Computed values

compound  space group  case  functional  remark  result
NiCuSn4  P4/mmm  In substituting for Sn, 1 in 16  WC  doubtful: it includes the strain energy of another functional's geometry  substitution energy -0.09 eV
TiTa2NbC4  P4mm  (110) surface, 6.6 Å film  r²SCAN  -  mean distance to the nearest neighbour 2.136 Å; distance between the film's outermost nuclei 4.584 Å; shortest distance between two atoms 2.074 Å
Ta2NbWSi8  P2/m  V substituting for Ta (site 2 of 2), 1 in 8  PET-OMat-S (machine-learned potential)  -  substitution energy 0.11 eV
copper germanate  -  freestanding sheet  N12-SX  -  electron affinity 4.47 eV
PbClBr  Pnma  (110) surface, 3.9 Å film  r²SCAN  -  surface energy 0.17 J/m2
CaAgAsO4  Cmcm  Si replacing As, 1 in 4  r²SCAN  -  calculated widest gap near the Fermi level 1.900 eV; calculated gap between filled and empty levels 0.000 eV
Sn3Ge2SiN8  Cm  -  r²SCAN  -  lattice constant a 10.46 Å; lattice constant b 6.111 Å; lattice constant c 6.040 Å
TaNbMoMn  F-43m  neutral Mn-on-Mo antisite defect, 32-atom cell, from the pure elements  HSE06  doubtful: it includes the strain energy of another functional's geometry  defect formation energy 0.81 eV
L12 Fe3Ga  Pm-3m  Pt substituting for Fe, 16.7% Pt  PBEsol  -  density of states within about 0.4 eV of the Fermi level 0.666 states/eV per atom; spin polarisation near the Fermi level -49.38 %; net spin moment of the cell 12.08 μB; largest spin moment on one atom 2.497 μB
Mg3Cd3Zn2Se8  P-4  Sb replacing Cd (site 2 of 2), 1 in 6  optB88-vdW  doubtful  net spin moment of the cell 0.333 μB; largest spin moment on one atom 0.080 μB
Pd3Ag2Sb  P2/m  -  PBEsol+DMFT  -  largest lasting moment of a d shell in the paramagnet 0.018 μB; largest instantaneous moment of a d shell 0.653 μB; mass enhancement of the quasiparticles 1.022
BaCuCrTeS2  P21/m  -  r²SCAN  -  largest spin moment on one atom 3.095 μB; energy of mixing from BaCuCrTe3 and BaCuCrS3 in the P21/m structure 39.18 meV/atom
La3Pd  Cmcm  neutral La vacancy defect (14-fold site), 24-atom cell, Pd-rich  PET-MAD-S 1.6 (machine-learned potential)  -  defect formation energy 1.08 eV
Nb4VTl  Amm2  -  r²SCAN  -  density 9.674 g/cm³; mean distance to the nearest neighbour 2.738 Å; lattice constant a 3.411 Å; lattice constant b 4.702 Å; lattice constant c 13.42 Å; mean distance from V to its 2 nearest neighbours 2.672 Å
CaHBr2  P-1  Cl substituting for Br (site 2 of 2), 1 in 16  HSE06  -  lattice constant a 4.275 Å; lattice constant b 7.407 Å; mean distance from the doped site to its 3 nearest neighbours 2.763 Å
Mg14MnBi  P-6m2  Ca replacing Mg (next to 2 Bi and 10 Mg), 1 in 42  PBEsol  -  substitution energy -0.32 eV